{"formula": "xilingolite (Pb₃Bi₂S₆)", "xc": "r2SCAN+rVV10", "bulk over shear modulus": 2.22, "longitudinal sound speed [km/s]": 3.39, "transverse sound speed [km/s]": 1.80, "mean sound speed [km/s]": 2.01, "Debye temperature [K]": 201, "minimum lattice thermal conductivity [W/(m K)]": 0.44}
{"formula": "C₁₄H₆AgN₇O₃", "sg": "Cm", "xc": "r2SCAN+rVV10", "bulk over shear modulus": 4.90, "longitudinal sound speed [km/s]": 3.15, "transverse sound speed [km/s]": 1.26, "mean sound speed [km/s]": 1.43, "Debye temperature [K]": 188, "minimum lattice thermal conductivity [W/(m K)]": 0.61}
{"formula": "C₁₂H₁₄Cl₄N₂O₂U", "sg": "P1̄", "xc": "r2SCAN+rVV10", "bulk over shear modulus": 2.90, "longitudinal sound speed [km/s]": 3.26, "transverse sound speed [km/s]": 1.58, "mean sound speed [km/s]": 1.78, "Debye temperature [K]": 232, "minimum lattice thermal conductivity [W/(m K)]": 0.69}
{"formula": "BaAgAu₄In₂", "sg": "R3̄m", "xc": "r²SCAN", "remark": "metallic, and in good metals electrons carry most of the heat", "bulk over shear modulus": 5.51, "longitudinal sound speed [km/s]": 2.70, "transverse sound speed [km/s]": 1.03, "mean sound speed [km/s]": 1.17, "Debye temperature [K]": 122, "minimum lattice thermal conductivity [W/(m K)]": 0.33}
{"formula": "CaPd₄Zn₂Al", "sg": "R3̄m", "xc": "r²SCAN", "remark": "metallic, and in good metals electrons carry most of the heat", "bulk over shear modulus": 3.35, "longitudinal sound speed [km/s]": 3.76, "transverse sound speed [km/s]": 1.74, "mean sound speed [km/s]": 1.96, "Debye temperature [K]": 229, "minimum lattice thermal conductivity [W/(m K)]": 0.62}
{"formula": "Pd₅Pt₂Cu", "sg": "Immm", "xc": "r²SCAN", "remark": "metallic, and in good metals electrons carry most of the heat", "bulk over shear modulus": 3.37, "longitudinal sound speed [km/s]": 4.53, "transverse sound speed [km/s]": 2.09, "mean sound speed [km/s]": 2.35, "Debye temperature [K]": 287, "minimum lattice thermal conductivity [W/(m K)]": 0.81}
{"formula": "PdSi₂P₃", "sg": "Imm2", "xc": "r²SCAN", "remark": "metallic, and in good metals electrons carry most of the heat", "bulk over shear modulus": 1.97, "longitudinal sound speed [km/s]": 6.88, "transverse sound speed [km/s]": 3.78, "mean sound speed [km/s]": 4.22, "Debye temperature [K]": 476, "minimum lattice thermal conductivity [W/(m K)]": 1.2}
{"formula": "Y₂CoSn₂", "sg": "C2/m", "xc": "r²SCAN", "remark": "metallic, and in good metals electrons carry most of the heat", "bulk over shear modulus": 1.68, "longitudinal sound speed [km/s]": 4.53, "transverse sound speed [km/s]": 2.61, "mean sound speed [km/s]": 2.90, "Debye temperature [K]": 301, "minimum lattice thermal conductivity [W/(m K)]": 0.66}
{"formula": "Mn₂Zn₆Ga", "sg": "Fmmm", "xc": "r²SCAN", "remark": "metallic, and in good metals electrons carry most of the heat", "bulk over shear modulus": 1.94, "longitudinal sound speed [km/s]": 4.50, "transverse sound speed [km/s]": 2.49, "mean sound speed [km/s]": 2.77, "Debye temperature [K]": 341, "minimum lattice thermal conductivity [W/(m K)]": 0.90}
{"formula": "CaNiP₂O₇", "sg": "P1̄", "xc": "r2SCAN+U", "bulk over shear modulus": 2.28, "longitudinal sound speed [km/s]": 6.26, "transverse sound speed [km/s]": 3.29, "mean sound speed [km/s]": 3.68, "Debye temperature [K]": 489, "minimum lattice thermal conductivity [W/(m K)]": 1.4}
{"formula": "Y₆CrSi₂S₁₄", "sg": "P1", "xc": "r²SCAN", "bulk over shear modulus": 2.09, "longitudinal sound speed [km/s]": 5.56, "transverse sound speed [km/s]": 3.01, "mean sound speed [km/s]": 3.35, "Debye temperature [K]": 363, "minimum lattice thermal conductivity [W/(m K)]": 0.85}
{"formula": "Y₃AuAl₃", "sg": "C2/m", "xc": "r²SCAN", "remark": "metallic, and in good metals electrons carry most of the heat", "bulk over shear modulus": 1.78, "longitudinal sound speed [km/s]": 4.96, "transverse sound speed [km/s]": 2.81, "mean sound speed [km/s]": 3.12, "Debye temperature [K]": 325, "minimum lattice thermal conductivity [W/(m K)]": 0.72}